Computed values

At the r2SCAN-L level, TaSc4P5 (space group #71) shows a DOS within ~0.2 eV of EF of 0.259 states/eV per atom. According to SCAN, ReMo2S3Se3 (space group P3m1) has a DOS within ~0.2 eV of EF of 0.424 states/eV per atom. At the GGA-PBEsol level, Nb3MoC2N2 (space group P3m1) shows a DOS within ~0.2 eV of EF of 0.325 states/eV per atom. At the LDA level, CuBa2O3 (space group #71) shows a DOS within ~0.2 eV of EF of 0.119 states/eV per atom.